First-principles data

When vacancy-compensated Mg-doped Pca2₁ HfO2, Mg on 3.12% of cation sites and vacancies on 1.56% of O sites ((111) film at +1% biaxial strain, one quasi-random Hf31MgO63 cell, uniform polarization reversal through the tetragonal structure) is calculated with r2SCAN+rVV10 (remark: the tetragonal structure is distorted), the volume per cation site (at the transition state) is 33.36 Å³ and the calculated band gap (at the transition state) is 4.80 eV. We ran transition-state theory on HSE06-D3(BJ)//r2SCAN+rVV10 on the reaction [C4H10O3Si]H* + Ru(EtCp)2 → [C4H10O3Si]Ru(EtCp)* + EtCpH (Ru(EtCp)2 = bis(ethylcyclopentadienyl)ruthenium) at a full inhibitor layer of butyltrihydroxysilane (bound by Si(nBu)(OH)3 → SiC4H11O3* + H*; 2.8 per nm²) on methylated amorphous SiO2 (a model of SiOCH), with 2.8 Si-CH3 and 1.4 OH per nm² (1.45 nm² cell, gas at 10 Pa) (remark: not checked against measurements; one patch of a glass that a learned potential made; the slab may have a lower form; with estimated vibrations) and found that its log10 of the net rate per site in s⁻¹, ignoring competing reactions (150 °C) is -23.1, its log10 of the net rate per site in s⁻¹, ignoring competing reactions (250 °C) is -18.8 and its log10 of the net rate per site in s⁻¹, ignoring competing reactions (350 °C) is -15.9. We ran B2GP-PLYP-D3(BJ)//ωB97X-D3(BJ) on the gas-phase dissociation BH3(AsH3) → BH3 + AsH3 (remark: not checked against measurements) and found that its bond dissociation energy at 0 K is 0.60 eV. We ran ωB97M-V/C-PCM//B3LYP-D4 on the aqueous cleavage of the Si-Si bond of SiH(SiH3)2-SiH3 (a cluster model of silicon) by F⁻ (3 further explicit waters, etchant at 1 mol/L, direct path with no adduct) (remark: this method missed its lab check) and found that its Gibbs energy barrier at 25 °C (largest rise from the reactants or any minimum reached first) is 114.8 kJ/mol and its log10 of the Eyring rate per bond in s⁻¹ (25 °C, 1 mol/L of etchant) is -7.3. When an O atom (neighbours Ga at 1.85 Å (which has 4 O), Zn at 1.98 Å (4 O), Zn at 2.05 Å (3 O), Zn at 2.13 Å (3 O); 3.21 Å from the defect) at an O vacancy (charge +1; the missing O was bonded to 1 Ga and 3 Zn; nearest metals Zn at 2.0 Å, Zn at 2.1 Å, Zn at 2.3 Å, Zn at 3.0 Å and Ga at 3.0 Å) in amorphous gallium-zinc oxide (1:2 Ga:Zn) is calculated with HSE06 on r2SCAN geometries (remark: a learned potential made the glass; this form is never the stable one in HSE06), the net s spin on the atom (in its PAW sphere) is 0.005 electrons and the net p spin on the atom (in its PAW sphere) is 0.060 electrons. When Au on the Si site (Au_Si) in β-Si3N4 (P6_3/m, No. 176) (net spin 0 μB at charge -1 and 1 μB at charge -2, in a metastable form at charge -2) is calculated with DD-r2SCAN (remark: the spin is unsure; a lower electronic state was found; such values missed their lab check), the vertical emission energy if radiative (electron capture at charge -1) is 3.46 eV, the vertical photoionization energy (electron release from charge -2) is 5.11 eV, the vertical emission energy if radiative (hole capture at charge -2) is 1.84 eV and the vertical photoionization energy (hole release from charge -1) is 3.49 eV. We ran LAK on r2SCAN geometries on an H atom (neighbours In at 1.85 Å (which has 4 O); nearest O at 2.55 and 2.62 Å) with the most spin in its sphere at interstitial H (charge 0; as H on metal; nearest metals In at 1.8 Å, Ga at 3.0 Å, Ga at 3.6 Å, Zn at 3.6 Å and Zn at 4.3 Å) in InGaZnO4 in a low-density amorphous state at 4.75 g/cm³ (remark: a learned potential made the glass; the structure isn't a minimum in HSE06; this form is never the stable one in HSE06) and found that its isotropic ¹H hyperfine coupling is 862 MHz, its principal ¹H hyperfine value (smallest in size) is 861 MHz, its principal ¹H hyperfine value (middle in size) is 863 MHz and its principal ¹H hyperfine value (largest in size) is 863 MHz. We ran r2SCAN on PBEsol geometries on chemical (antisite) disorder in RuSi (Pm-3m, No. 221) (long-range order parameter 0.75, where 1 is ordered and 0 random) (remark: the lattice partly rebuilt itself on relaxing; a cell changed shape, which a film might not allow; not fully relaxed) and found that its density of states at the Fermi level is 0.30 states/(eV atom) and its energy above the perfect crystal is 0.231 eV/atom. When C in an interstitial position next to Ga at a substitutional site (C_i–Ga_Si) in diamond cubic Si (Fd-3m, No. 227) (charge 0, spin 1/2, about C2v symmetry, nucleus: C with 2 Si at 1.82 Å and 1 Ga at 1.92 Å, part of the defect and with the most spin) is calculated with r2SCAN on HSE06 geometries, the net spin on the atom (in its Voronoi cell) is 0.607 electrons. When SiO(a) → O(a) + Si(a) on the NbSi2(10-12) surface terminated by Si is calculated with r2SCAN+rVV10//rev-vdW-DF2 (remark: not checked against measurements; the surface itself rearranges), the reaction energy (each species adsorbed separately) is -0.44 eV. We ran DFT-PBEsol on the tetragonal (P42/nmc) phase of HfO2 doped with Cd on 6.25% of cation sites, with 3.12% of the O sites vacant for charge compensation (stress-free, one quasi-random Hf30Cd2O62 cell) (remark: the same calculation in r2SCAN+rVV10 missed its lab check; the tetragonal cell is distorted, and is tetragonal only on average) and found that its mean static permittivity (at fixed strain) is 28.0, its lowest principal static permittivity (at fixed strain) is 24.7, its middle principal static permittivity (at fixed strain) is 28.2 and its highest principal static permittivity (at fixed strain) is 30.9. When N on the C site (N_C) in 4H-SiC (P6_3mc, No. 186) (4H polytype, charge +1, C3v symmetry, atom: the defect's N, with 4 Si as neighbours) is calculated with PBEsol at r2SCAN's lattice, the single-atom (Einstein) wavenumber (stiffest axis, with all other atoms held) is 590 cm-1. We ran LAK on Sc3SnB (Pm-3m, No. 221) (r2SCAN structure) and found that its ballistic conductance per area (across the (001) plane) is 0.126 ×10¹⁵ S/m², its ballistic conductance per area (across the (110) plane) is 0.124 ×10¹⁵ S/m² and its ballistic conductance per area (across the (111) plane) is 0.129 ×10¹⁵ S/m². When the reaction [C6H5N]H* + Hf(NMe2)4 → [C6H5N]Hf(NMe2)3* + HNMe2 (Hf(NMe2)4 = tetrakis(dimethylamido)hafnium) at a full inhibitor layer of aniline (bound by aniline + OH* → C6H6N* + H2O; 4.2 per nm²) on amorphous HfO2 with 6.7 OH per nm² (1.19 nm² cell, gas at 10 Pa) is calculated with transition-state theory on optB88-vdW//r2SCAN+rVV10 (remark: not checked against measurements; a higher saddle may lie on the way; an unconfirmed saddle; one patch of a glass that a learned potential made; with estimated vibrations), the log10 of the net rate per site in s⁻¹, ignoring competing reactions (150 °C) is -16.2, the log10 of the net rate per site in s⁻¹, ignoring competing reactions (250 °C) is -14.3 and the log10 of the net rate per site in s⁻¹, ignoring competing reactions (350 °C) is -13.0. When P at the symmetric [1-210] tilt grain boundary with (20-21) boundary plane in hcp Ru (one solute atom per 0.72 nm²) is calculated with RPBE (remark: the same calculation in r2SCAN missed its lab check), the segregation energy from a substitutional site in bulk Ru (negative if bound) (most stable site) is -1.29 eV. We ran r2SCAN+rVV10 on bulk CsCl-type IrAl (stress-free) (remark: not checked against measurements) and found that its lattice constant a is 2.990 Å.